DFT results

GeO2 (amorphous), one triplet O2 molecule by r²SCAN+rVV10 (remark: not checked against measurements; a learned potential made the glass; the search can miss sites where the gas takes an electron or reacts; in some cells the barrier is only a lower bound for its path) => median permeation activation energy E_P (5 cells, maximum along the most favorable pathway through the glass, measured from the free gas) 0.40 eV, E_perm incl. ZPE (top of easiest path through the glass vs. free gas, median of 5 cells) 0.45 eV, migration barrier from the lowest-energy site to the highest saddle point on the most favorable path through the glass, median across 5 simulation cells 0.70 eV, migration energy E_m including zero-point energy (highest point of the easiest path across the glass, relative to the most stable site, 5-cell median) 0.72 eV
Ta2O5 (amorphous), one Kr atom, at one cell's bottleneck, in a ring of 6 Ta and 6 O atoms, centred 1.97 Å from the nearest atom of the undisturbed glass, closest contact Kr to O 2.75 Å by PBE0-D3(BJ) on r²SCAN+rVV10 geometries (remark: not checked against measurements; a learned potential made the glass; bonds of the glass change) => overall permeation barrier along the optimal minimum-energy path (MEP) through the glass, referenced to the isolated gas species 2.23 eV, E_a for diffusion (highest transition state on the easiest route through the glass vs. the most stable site) 2.09 eV
Na2Si2O5 (amorphous), one He atom, at one cell's bottleneck, in a ring of 2 Na, 5 Si and 7 O atoms, centred 1.22 Å from the nearest atom of the undisturbed glass, closest contact He to O 2.36 Å by PBE0-D3(BJ) on r²SCAN+rVV10 geometries (remark: not checked against measurements; a learned potential made the glass; bonds of the glass change) => overall permeation barrier along the optimal minimum-energy path (MEP) through the glass, referenced to the isolated gas species 0.34 eV, E_a for diffusion (highest transition state on the easiest route through the glass vs. the most stable site) 0.36 eV
amorphous GeSe2, one H2O molecule by PBE0-D3(BJ) on r²SCAN+rVV10 geometries (remark: not checked against measurements; a learned potential made the glass; in some cells a lower path may be missing, or the top is approximate, as no saddle converged, or one of the path's saddles is unconfirmed, so the barrier may be too low) => median permeation activation energy E_P (5 cells, maximum along the most favorable pathway through the glass, measured from the free gas) -0.02 eV, migration barrier from the lowest-energy site to the highest saddle point on the most favorable path through the glass, median across 5 simulation cells 0.57 eV
amorphous TiSi2O6, one CH4 molecule, at one cell's bottleneck, in a ring of 1 Ti, 7 Si and 8 O atoms, centred 1.74 Å from the nearest atom of the undisturbed glass, closest contact H to O 2.19 Å by r²SCAN+rVV10 (remark: not checked against measurements; a learned potential made the glass) => overall permeation barrier along the optimal minimum-energy path (MEP) through the glass, referenced to the isolated gas species 1.51 eV, E_a for diffusion (highest transition state on the easiest route through the glass vs. the most stable site) 1.90 eV, ZPE-corrected minus uncorrected permeation barrier 0.15 eV
MgSiO3 (amorphous), one H2O molecule, at one cell's bottleneck, in a ring of 1 Mg, 5 Si and 6 O atoms, centred 1.23 Å from the nearest atom of the undisturbed glass, closest contact H to O 1.51 Å by r²SCAN on r²SCAN+rVV10 geometries (remark: not checked against measurements; a learned potential made the glass; bonds of the glass change; for the intact gas, which may also react with the glass; one of the path's saddles is unconfirmed, so the barrier may be too low; a lower path may be missing) => overall permeation barrier along the optimal minimum-energy path (MEP) through the glass, referenced to the isolated gas species 1.21 eV, E_a for diffusion (highest transition state on the easiest route through the glass vs. the most stable site) 2.58 eV
BSG oxide with a 4:15 B-to-Si atomic ratio (simulation cell Si30B8O72), one N2 molecule, at one cell's bottleneck, in a ring of 6 Si, 2 B and 8 O atoms, centred 2.04 Å from the nearest atom of the undisturbed glass, closest contact N to O 2.47 Å by r²SCAN+rVV10 (remark: not checked against measurements; the glass is a bond-switching model) => overall permeation barrier along the optimal minimum-energy path (MEP) through the glass, referenced to the isolated gas species 1.04 eV, E_a for diffusion (highest transition state on the easiest route through the glass vs. the most stable site) 1.32 eV, ZPE-corrected minus uncorrected permeation barrier 0.06 eV
As2Se3 (amorphous), one H2 molecule, at one supercell's bottleneck, with a closest H–Se contact of 2.56 Å and its centre 1.98 Å from the nearest atom of the empty host by PBE0-D3(BJ) on r²SCAN+rVV10 geometries (remark: not checked against measurements; a learned potential made the glass) => overall permeation barrier along the optimal minimum-energy path (MEP) through the glass, referenced to the isolated gas species 0.39 eV, E_a for diffusion (highest transition state on the easiest route through the glass vs. the most stable site) 0.53 eV